DFT results

Q: What does r²SCAN give for pyrochlore Eu2Tc2O7?
A: The n(Eu 5d) per atom summed over filled states is 1.0, the occupied Eu 5d band center relative to the Fermi level is -4.38 eV, the n(Eu 4f) per atom summed over filled states is 6.4, the occupied Eu 4f band center relative to the Fermi level is -1.13 eV, the n(Tc 4d) per atom summed over filled states is 4.7 and the occupied Tc 4d band center relative to the Fermi level is -3.86 eV.

Q: What does r²SCAN give for MoZn2 (Fd-3m)?
A: The n(Mo 4d) per atom summed over filled states is 5.7, the occupied Mo 4d band center relative to the Fermi level is -2.18 eV, the n(Zn 3d) per atom summed over filled states is 9.9 and the occupied Zn 3d band center relative to the Fermi level is -7.75 eV.

Q: What does r2SCAN+rVV10 give for CsThBS4 (P21/m, monoclinic)?
A: The n(Cs 5p) per atom summed over filled states is 6.0, the Cs 5p-band center vs. VBM (occupied states) is -7.57 eV, the n(Th 6d) per atom summed over filled states is 2.2, the n(Th 5f) per atom summed over filled states is 0.6, the Th 5f-band center vs. VBM (occupied states) is -1.44 eV and the n(B 2p) per atom summed over filled states is 2.3.

Task: estimate the r²SCAN result for Sc6Zn2CN (Fm-3m, cubic).
Answer: n(Sc 3d) per atom summed over filled states 1.8, occupied Sc 3d band center relative to the Fermi level -1.62 eV, n(Zn 3d) per atom summed over filled states 9.9, occupied Zn 3d band center relative to the Fermi level -6.46 eV, n(C 2p) per atom summed over filled states 3.6 and occupied C 2p band center relative to the Fermi level -2.48 eV